Computed values

compound & method & remark & result \\
\hline
amorphous arsenic-antimony-tellurium (20 at.% As, 34 at.% Sb and 46 at.% Te) & r2SCAN with HSE06's shift & a learned potential made the glass; this method failed a lab check: Tauc gap, between like materials & calculated Tauc optical gap 0.648 eV \\
amorphous Ta64Zr15Ba13Si8 oxide & r2SCAN with HSE06's shift & a learned potential made the glass & calculated Tauc optical gap 4.90 eV; refractive index (633 nm) 2.015 \\
amorphous Nb45Ti31Al24 oxide & r2SCAN+rVV10 & a learned potential made the glass & mass density (ρ) 4.066 g/cm³; Young's modulus E 94.4 GPa; average cation coordination number 5.35; average bond length 1.924 Å; formation energy relative to the pure elements -3.04 eV/atom \\
amorphous Ta-Zr-Hf-O (cation ratio Ta:Zr:Hf = 68:17:15) & r2SCAN with HSE06's shift & a learned potential made the glass & calculated Tauc optical gap 4.66 eV; refractive index (633 nm) 2.129 \\
amorphous Al58Mg23La14Nb5 oxide & r2SCAN+rVV10 & a learned potential made the glass & mass density (ρ) 3.818 g/cm³; Young's modulus E 118 GPa; average cation coordination number 4.91; average bond length 2.002 Å; formation energy relative to the pure elements -3.23 eV/atom \\
amorphous Al-Bi-Ta-O (cation ratio Al:Bi:Ta = 57:37:6) & r2SCAN+rVV10 & a learned potential made the glass & mass density (ρ) 6.008 g/cm³; Young's modulus E 81.2 GPa; average cation coordination number 4.80; average bond length 2.008 Å; formation energy relative to the pure elements -2.52 eV/atom \\
amorphous Zn-Ga-O (cation ratio Zn:Ga = 64:36) & r2SCAN+rVV10 & a learned potential made the glass & mass density (ρ) 5.430 g/cm³; Young's modulus E 98.4 GPa; average cation coordination number 4.30; average bond length 1.949 Å; formation energy relative to the pure elements -1.73 eV/atom \\
amorphous Si$_{19.2}$Ta$_{15.7}$O$_{39.7}$N$_{25.4}$ & a learned potential & - & mass density (ρ) 5.153 g/cm³; atomic density (N) 70.91 atoms/nm³; average cation coordination number 4.513 \\
amorphous Sn-Ga-O (cation ratio Sn:Ga = 66:34) & DFT-r2SCAN & a learned potential made the glass & static k value 13.5 \\
amorphous Sn-Al-Si-Ga-O (cation ratio Sn:Al:Si:Ga = 51:24:14:11) & DFT-r2SCAN & a learned potential made the glass & static k value 11.8 \\
amorphous Hf-Zr-Ta-Nb-O (cation ratio Hf:Zr:Ta:Nb = 38:24:21:17) & DFT-r2SCAN & a learned potential made the glass & static k value 21.8 \\
amorphous Co73B27 & DFT-r2SCAN & a learned potential made the glass & mass density (ρ) 8.171 g/cm³; mean coordination 12.0; average bond length 2.367 Å; formation energy relative to the pure elements 0.00876 eV/atom \\
amorphous In-Zn-Al-Mg-O (cation ratio In:Zn:Al:Mg = 30:28:22:20) & r2SCAN+rVV10 & a learned potential made the glass & mass density (ρ) 5.042 g/cm³; Young's modulus E 111 GPa; average cation coordination number 4.79; average bond length 2.018 Å; formation energy relative to the pure elements -2.24 eV/atom \\
amorphous (Hf$_{0.6}$Si$_{0.4}$)O$_2$ & DFT-r2SCAN & a learned potential made the glass & static k value 11.9 \\
amorphous Si$_{23.7}$Ca$_{17.1}$O$_{48.5}$N$_{10.7}$ & DFT-r2SCAN & a learned potential made the glass & static k value 8.74 \\
amorphous Hf$_{29.6}$La$_{5.8}$Zr$_{3.1}$O$_{37}$N$_{24.6}$ & DFT-r2SCAN & a learned potential made the glass & static k value 24.5 \\
amorphous In-Al-Mg-Zn-O (cation ratio In:Al:Mg:Zn = 34:26:24:16) & r2SCAN with HSE06's shift & a learned potential made the glass & refractive index (633 nm) 1.892 \\
amorphous B-Al-Si-O (cation ratio B:Al:Si = 62:33:5) & r2SCAN+rVV10 & a learned potential made the glass & mass density (ρ) 2.228 g/cm³; Young's modulus E 51.0 GPa; average cation coordination number 3.53; average bond length 1.557 Å; formation energy relative to the pure elements -2.74 eV/atom \\
amorphous Ta-Zn-Ti-O (cation ratio Ta:Zn:Ti = 58:31:11) & r2SCAN+rVV10 & a learned potential made the glass & mass density (ρ) 7.007 g/cm³; Young's modulus E 91.5 GPa; average cation coordination number 5.28; average bond length 1.967 Å; formation energy relative to the pure elements -2.76 eV/atom \\
amorphous Al40Ta36Si24 oxide & DFT-HSE06 & a learned potential made the glass & calculated band gap including tail states 4.88 eV \\
amorphous Sb42Ge6Se32Te20 & DFT-r2SCAN & a learned potential made the glass & static k value 36.2 \\
amorphous Ge32As18Te28Se22 & r2SCAN with HSE06's shift & a learned potential made the glass & refractive index (1550 nm) 3.848 \\
amorphous (Hf$_{0.64}$Si$_{0.36}$)O$_2$ & r2SCAN with HSE06's shift & a learned potential made the glass & calculated Tauc optical gap 5.71 eV; refractive index (633 nm) 1.872 \\
amorphous germanium-silicon-tellurium-selenium (37 at.% Ge, 13 at.% Si, 19 at.% Te and 31 at.% Se) & a learned potential & - & mass density (ρ) 4.456 g/cm³; atomic density (N) 33.86 atoms/nm³; mean coordination number ⟨r⟩ 3.033 \\